Computed values

- α-quartz silica (space group P3$_2$21), Re dopant on a Si site, charge +1, spin 1, about C2 symmetry, nucleus: Si with 4 O at 1.60 to 1.66 Å, 3.21 Å from the atom with the most spin, mean of 2 alike: DD-PBE0 on HSE06 geometries Voronoi spin population of the atom 0.007 electrons
- clean (10$\bar{1}$0) surface of wurtzite ZnO, N atom (in C2H6N; bonded to 2 C, and to 2 Zn of the surface) of the adsorbed product of the step SiH(NMe2)3 → SiH(NMe2)2* + NMe2*, coverage 0.75 × 10¹⁴ cm⁻²: PBEsol ΔSCF on r²SCAN+rVV10 geometries (remark: its lab check passed, but had no case like this; the product may have lower forms) binding energy E$_b$ of the nitrogen 1s level with respect to the vacuum level of the surface without adsorbates (calibrated to one measured line) 403.13 eV
- rhombohedral bismuth telluride, P dopant on a Te site, site 6c, coordination 3 Bi + 2 Te, d$_{mean}$ = 3.36 Å: DD-RSH-CAM + a hydrogenic model with r²SCAN's band mass (remark: spin-orbit coupling matters here, and is left out; not converged with the cell's size; this method missed its lab check) trap level E$_t$ − E$_v$ (-/0) 0.00 eV, trap depth E$_c$ − E$_t$ (-/0) 0.70 eV
- 4H-SiC (space group P63mc), Al on Si's site next to Mg on Si's site, 4H polytype, charge 0, spin 3/2, on the hexagonal site of Si and the quasi-cubic site of Si, about Cs symmetry, nucleus: Al with 4 C at 1.96 to 1.99 Å, part of the defect, 1.96 Å from the atom with the most spin: r²SCAN on HSE06 geometries (remark: the isotropic part lacks core polarization) isotropic ²⁷Al HFCC -8.61 MHz, b(²⁷Al) = (A$_∥$ − A$_{iso}$)/2 1.07 MHz
- polar Pca2₁ phase of Hf$_{0.5}$Zr$_{0.5}$O$_2$ with 6.25 cat.% Li and compensating vacancies on 4.69% of O sites, zero external stress, random alloy modelled by one Hf$_{15}$Zr$_{15}$Li$_2$O$_{61}$ SQS: r²SCAN+rVV10 (remark: the polar phase is strongly distorted) effective coordination number of Li 4.0, average first-shell bond length of Li 2.028 Å, effective coordination number of Hf 6.5, average first-shell bond length of Hf 2.116 Å, effective coordination number of Zr 6.5, average first-shell bond length of Zr 2.140 Å
- monoclinic ZrO2 (space group P21/c), Al on Zr's site next to N on O's site, charge +2, at a 3-fold site of O, C1 symmetry, local vibrational mode: the only one: r2SCAN meta-GGA (remark: its lab check passed, but had no case like this) ν$_{harm}$(¹⁵N) − ν$_{harm}$(¹⁴N) for isotopic substitution of the defect N -18.3 cm⁻¹, harmonic isotopic shift on replacing ¹⁶O with ¹⁸O at a site 1.42 Å from the defect's N -14.5 cm⁻¹
- clean Ru(0001), band of the antisymmetric C-H stretch of CH2 bonded to C and three Ru (one mode per cell) at the reacting site after the step ZnEt2 → ZnEt* + Et*, computational cell 1.0 nm² in area: DFT (PBEsol) (remark: not checked against measurements; the product may have lower forms) per-cell infrared absorption intensity for light polarized normal to the surface 0.1 km/mol
- gas-phase protolysis TaH3Cp2 + CH3SH → TaH3(CH3S)Cp + CpH: ωB97M-V//ωB97X-D3(BJ) (remark: this method missed its lab check on transition metals' reaction enthalpies) enthalpy change of the reaction at 298 K 111.5 kJ mol⁻¹, free enthalpy of reaction Δ$_r$G at 100 °C and 1 bar 104.8 kJ mol⁻¹, free enthalpy of reaction Δ$_r$G at 200 °C and 1 bar 103.0 kJ mol⁻¹, free enthalpy of reaction Δ$_r$G at 300 °C and 1 bar 101.2 kJ mol⁻¹, free enthalpy of reaction Δ$_r$G at 400 °C and 1 bar 99.5 kJ mol⁻¹
- bare Ir(111), ordered monolayer of the alkyne C20H38 (R-C≡CH → RCC* + ½ H2, R = octadecyl), 4.49 molecules per nm², 2 per cell: r²SCAN+rVV10 on rev-vdW-DF2 geometries (remark: this kind of calculation missed its lab check; such changes were mostly too negative) change in work function after coating (Δφ) -2.25 eV
- indium gallium oxide (amorphous, 1 In per 5 Ga), O atom (bonded to 3 Ga; 2.23 Å from the defect) at an O vacancy holding one H (charge +1; as H on metal; the missing O was bonded to 1 In and 2 Ga; nearest metals Ga at 1.7 Å, In at 2.1 Å, Ga at 2.3 Å, Ga at 3.2 Å and Ga at 3.4 Å): r2SCAN meta-GGA (remark: not checked against measurements; a learned potential made the glass; without the cell's charged background, about 0.2 eV higher per unit of positive charge; with the core hole its sign may differ) initial-state O 1s core-level binding energy shift relative to the O average in the defect-free film 1.16 eV, initial-state O 1s core-level binding energy shift relative to the same atom in the defect-free structure 0.72 eV
- SiH3 adsorbed on Si-terminated IrSi(011) (axes b < a < c) precovered with 8.9 Cl per nm², 1.57 nm² cell: r²SCAN+rVV10//rev-vdW-DF2 (remark: the same calculation in rev-vdW-DF2 missed its lab check on clean surfaces) ΔE$_f$ [SiH$_4$(g)/H$_2$(g) reference] -1.46 eV
- amorphous In-Ga-Zn oxide (In:Ga:Zn = 2:1:3), O atom (bonded to 1 In, 1 Ga and 1 Zn; 3.45 Å from the defect) at an O vacancy holding one H (charge -1; as H on metal; the missing O was bonded to 2 In, 1 Ga and 1 Zn; nearest metals In at 1.8 Å, In at 2.2 Å, Ga at 2.4 Å, Zn at 2.8 Å and Zn at 3.4 Å): LAK on r²SCAN geometries (remark: such values missed their lab check; a learned potential made the glass; it may ionize in a larger cell; metals trap two of the electrons, and in HSE06 such forms are almost never as stable as charge +1; includes a lasting rearrangement of the glass) ¹⁷O NMR quadrupolar coupling parameter C_Q 4.95 MHz